## SbF3 in P212121
r²SCAN results
Pugh's ratio B/G: 1.45
compressional wave velocity: 2.37 km s⁻¹
sound velocity v_T (shear mode): 1.42 km s⁻¹
Debye-averaged speed of sound: 1.57 km s⁻¹
Debye temperature T_D: 185 K
minimum phonon thermal conductivity: 0.45 W/(m·K)

## palladium gallium germanide Pd4Ga3Ge in R3, #146
r²SCAN results
remark: metallic, and in good metals electrons carry most of the heat
Pugh's ratio B/G: 2.41
compressional wave velocity: 4.72 km s⁻¹
sound velocity v_T (shear mode): 2.44 km s⁻¹
Debye-averaged speed of sound: 2.73 km s⁻¹
Debye temperature T_D: 330 K
minimum phonon thermal conductivity: 0.88 W/(m·K)

## YBaTe2F in P4/mmm, #123
r²SCAN+rVV10 results
Pugh's ratio B/G: 1.81
compressional wave velocity: 4.09 km s⁻¹
sound velocity v_T (shear mode): 2.31 km s⁻¹
Debye-averaged speed of sound: 2.57 km s⁻¹
Debye temperature T_D: 242 K
minimum phonon thermal conductivity: 0.49 W/(m·K)

## Ba2RuOF6 in Cc
r²SCAN results
Pugh's ratio B/G: 1.97
compressional wave velocity: 4.49 km s⁻¹
sound velocity v_T (shear mode): 2.47 km s⁻¹
Debye-averaged speed of sound: 2.75 km s⁻¹
Debye temperature T_D: 329 K
minimum phonon thermal conductivity: 0.84 W/(m·K)

## SrMg4Sn3 intermetallic in P4/mmm, #123
r²SCAN results
remark: metallic, and in good metals electrons carry most of the heat
Pugh's ratio B/G: 1.55
compressional wave velocity: 4.46 km s⁻¹
sound velocity v_T (shear mode): 2.63 km s⁻¹
Debye-averaged speed of sound: 2.91 km s⁻¹
Debye temperature T_D: 288 K
minimum phonon thermal conductivity: 0.60 W/(m·K)

## strontium gallium phosphide Sr4GaP4 in P4_2/nmc, #137
r²SCAN+rVV10 results
remark: metallic, and in good metals electrons carry most of the heat
Pugh's ratio B/G: 1.93
compressional wave velocity: 4.85 km s⁻¹
sound velocity v_T (shear mode): 2.69 km s⁻¹
Debye-averaged speed of sound: 2.99 km s⁻¹
Debye temperature T_D: 297 K
minimum phonon thermal conductivity: 0.63 W/(m·K)

## copper magnesium oxide Cu5MgO8 in F-43m, #216
r²SCAN results
Pugh's ratio B/G: 2.73
compressional wave velocity: 6.95 km s⁻¹
sound velocity v_T (shear mode): 3.44 km s⁻¹
Debye-averaged speed of sound: 3.87 km s⁻¹
Debye temperature T_D: 533 K
minimum phonon thermal conductivity: 1.7 W/(m·K)

## barium tin phosphide Ba4SnP4 in P4_2/nmc, #137
r²SCAN+rVV10 results
Pugh's ratio B/G: 2.15
compressional wave velocity: 3.97 km s⁻¹
sound velocity v_T (shear mode): 2.13 km s⁻¹
Debye-averaged speed of sound: 2.37 km s⁻¹
Debye temperature T_D: 221 K
minimum phonon thermal conductivity: 0.45 W/(m·K)

## LaCoGa6 intermetallic in P4/mmm, #123
r²SCAN results
remark: metallic, and in good metals electrons carry most of the heat
Pugh's ratio B/G: 2.13
compressional wave velocity: 4.59 km s⁻¹
sound velocity v_T (shear mode): 2.46 km s⁻¹
Debye-averaged speed of sound: 2.75 km s⁻¹
Debye temperature T_D: 313 K
minimum phonon thermal conductivity: 0.77 W/(m·K)

## TiNb2Ga2 intermetallic in P4/mbm, #127
r²SCAN results
remark: metallic, and in good metals electrons carry most of the heat
Pugh's ratio B/G: 1.54
compressional wave velocity: 6.38 km s⁻¹
sound velocity v_T (shear mode): 3.76 km s⁻¹
Debye-averaged speed of sound: 4.17 km s⁻¹
Debye temperature T_D: 486 K
minimum phonon thermal conductivity: 1.2 W/(m·K)

## La2ThS5 in Pnma
r²SCAN results
Pugh's ratio B/G: 1.86
compressional wave velocity: 4.64 km s⁻¹
sound velocity v_T (shear mode): 2.60 km s⁻¹
Debye-averaged speed of sound: 2.89 km s⁻¹
Debye temperature T_D: 297 K
minimum phonon thermal conductivity: 0.65 W/(m·K)

## Sc8CuC4 in I4/m
r²SCAN results
remark: metallic, and in good metals electrons carry most of the heat
Pugh's ratio B/G: 2.09
compressional wave velocity: 6.43 km s⁻¹
sound velocity v_T (shear mode): 3.47 km s⁻¹
Debye-averaged speed of sound: 3.88 km s⁻¹
Debye temperature T_D: 450 K
minimum phonon thermal conductivity: 1.1 W/(m·K)

## tantalum molybdenum oxide TaMoO4 in I4_1md, #109
r²SCAN+U results
Pugh's ratio B/G: 2.58
compressional wave velocity: 6.73 km s⁻¹
sound velocity v_T (shear mode): 3.40 km s⁻¹
Debye-averaged speed of sound: 3.81 km s⁻¹
Debye temperature T_D: 500 K
minimum phonon thermal conductivity: 1.5 W/(m·K)

## La14ZnIn intermetallic in P4/mmm, #123
r²SCAN results
remark: metallic, and in good metals electrons carry most of the heat
Pugh's ratio B/G: 1.50
compressional wave velocity: 2.84 km s⁻¹
sound velocity v_T (shear mode): 1.69 km s⁻¹
Debye-averaged speed of sound: 1.87 km s⁻¹
Debye temperature T_D: 171 K
minimum phonon thermal conductivity: 0.33 W/(m·K)

## LiH2F3 in Pnma, #62
r²SCAN+rVV10 results
Pugh's ratio B/G: 1.94
compressional wave velocity: 5.20 km s⁻¹
sound velocity v_T (shear mode): 2.87 km s⁻¹
Debye-averaged speed of sound: 3.20 km s⁻¹
Debye temperature T_D: 478 K
minimum phonon thermal conductivity: 1.5 W/(m·K)

## La4Mg intermetallic in I4/m, #87
r²SCAN results
remark: metallic, and in good metals electrons carry most of the heat
Pugh's ratio B/G: 1.84
compressional wave velocity: 2.95 km s⁻¹
sound velocity v_T (shear mode): 1.66 km s⁻¹
Debye-averaged speed of sound: 1.84 km s⁻¹
Debye temperature T_D: 169 K
minimum phonon thermal conductivity: 0.33 W/(m·K)